Simulation summary

1. clean CoSi2(111) surface with Si–Co–Si trilayer termination, C atom (bonded to 3 H and N; C-N 1.44 Å) of intact adsorbed Al(NMe2)3, coverage 0.91 × 10¹⁴ cm⁻²: PBEsol ΔSCF on r2SCAN+rVV10 geometries (remark: not checked against measurements; the hole is probably overscreened in this small cell) core-level C 1s binding-energy shift (relative to C bonded to 3 H and N in gaseous Al(NMe2)3, after adding the adsorbate-free surface's work function) -0.67 eV
2. amorphous 1:3:2 indium-gallium-zinc oxide, Ga atom (bonded to 5 O; 2.69 Å from the defect) at interstitial H (charge -1; as a hydroxyl; nearest metals Ga at 2.4 Å, Ga at 2.7 Å, Ga at 2.7 Å, In at 2.7 Å and In at 2.8 Å): HSE06 on r2SCAN geometries (remark: such values missed their lab check; a learned potential made the glass; metals trap two of the electrons, and in HSE06 such forms are almost never as stable as charge +1) ⁷¹Ga C_Q -14.5 MHz
3. zinc-blende InAs, Mo at the In position (Mo_In), q = +1, S = 2/2, without phonon–carrier scattering, n_def = 1×10²⁰ cm⁻³: PBEsol (partly with r2SCAN force constants) + T-matrix and Boltzmann transport (remark: the same calculation in r2SCAN missed its lab check on dopants that give free carriers; the defect's scattering is probably a little low; leaves out scattering by the defect's spin or reorientation; the host's gap nearly or wholly closes in this functional) lattice thermal conductivity (T = 300 K, boundary mean free path Λ_b = 20 nm) 2.62 W/(m K), lattice thermal conductivity (T = 300 K, boundary mean free path Λ_b = 100 nm) 5.13 W/(m K), lattice thermal conductivity (T = 300 K, boundary mean free path Λ_b = 1000 nm) 9.58 W/(m K)
4. extra O atom at an interstitial site near the amorphous SiO2/amorphous InGaZnO4 interface, 5.1 Å into amorphous InGaZnO4 from interface 1, bonded to 1 O at charge +2 and to 1 Ga + 1 In + 1 Zn at charge 0: DFT-HSE06 (remark: one site in one model; the glass itself may hold the carrier; includes a wider rearrangement of the stack; the defect moves or rebonds away from this site; not converged with the cell's size; its depth differs with its charge; this method missed its lab check; includes rebonding) 1D configuration coordinate offset ΔQ, charge states +2/0 31.5 amu^½ Å
5. slab model of the orthorhombic Pca21 HfO2 (011) surface (free-standing, 8 cation layers), polar direction c, 3 O → 2 N exchanges at a density of 1 per 37 Å² on each side: HSE06 on r2SCAN+rVV10 geometries (remark: not checked against measurements) E_vac at the face with positive polarisation charge referenced to E_vac at the face with negative polarisation charge -0.75 eV
6. MFM capacitor at V = 0 (film: Pca21 Hf0.5Zr0.5O2 (001), both electrodes: TaN (111) with Ta termination), 8 cation layers thick, ordered alloy, rock-salt TaN strained to match the film, abrupt interfaces, single domain, polarization referenced to cubic fluorite, 1/2 extra O per outermost cation at the top interface, polarization pointing toward that interface: r2SCAN+rVV10 (remark: not checked against measurements; an electrode reconstructed) out-of-plane polarization at the film center normalized to the bulk value 101 %
7. aqueous conversion of [Mn(C6H4O2)(OH)(H2O)2]⁻ (distorted trigonal bipyramidal, sextet, ligand bound by 2 phenolic O) to [Mn(C6H4O2)(OH)(H2O)]⁻ (tetrahedral, sextet, ligand bound by 2 phenolic O), balanced by liquid water; ligand, in any protonation state: catecholate: ωB97M-V/SMD//B3LYP-D4 with no outer waters (remark: not checked against measurements) Gibbs energy change under standard-state conditions at 25 °C 0.5 kJ mol⁻¹
8. surface reaction N2H4* → NH2NH* + H* on the (110) face of molybdenum with 1.1 preadsorbed C6H5CH3 per nm², simulation cell of 1.75 nm² in the surface plane: harmonic transition-state theory on optB88-vdW//rev-vdW-DF2 (remark: the same calculation in rev-vdW-DF2 missed its lab check on clean surfaces' barriers) log10 k_fwd (s⁻¹) at 200 °C 8.6, log10 k_fwd (s⁻¹) at 300 °C 9.4, log10 k_fwd (s⁻¹) at 400 °C 9.9, common logarithm of the rate constant of the back reaction in s⁻¹ per site, at 300 °C and unit coverages -2.9
9. TiB2 (space group P6/mmm), F migration by the interstitial mechanism, in the fastest direction, within the (001) plane, under 1 bar of F2, as if the solution stayed dilute and no compound formed: r2SCAN + harmonic transition-state theory (remark: not checked against measurements) common logarithm of the permeability coefficient in atoms per metre per second at 100 °C -49.1, common logarithm of the permeability coefficient in atoms per metre per second at 400 °C -19.2, common logarithm of the permeability coefficient in atoms per metre per second at 800 °C -5.3
10. CH3* on Ru(10-15) at an acac precoverage of 1.8 nm⁻², 1.69 nm² cell, acac: acetylacetonate: rev-vdW-DF2 (remark: this method missed its lab check on clean surfaces; the clean surface's cell may differ in width) change in adsorbate binding energy from the clean surface (positive = weakened, negative = strengthened) -0.10 eV
11. a-GeO2, one triplet O2 molecule, most stable site in a single supercell, center 2.76 Å from the nearest unperturbed host atom, shortest guest–host distance d(O–O) = 2.87 Å: rev-vdW-DF2 on r2SCAN+rVV10 geometries (remark: not checked against measurements; a learned potential made the glass; the search can miss sites where the gas takes an electron or reacts) solution energy (relative to the free gas, negative if bound) -0.21 eV
12. an extra La atom in amorphous In2O3, Fermi level at mid-gap: DD-PBE0 on r2SCAN geometries (remark: not checked against measurements; a learned potential made the glass) equilibrium charge state 3 e